[HSE06] SrCrPu2N4 (space group Cmcm, no. 63): calculated band-gap energy = 0.0 eV
[r2SCAN+rVV10] KSbBr6 (space group P42/m, no. 84): energy offset between the first and second valence bands = 0.00 eV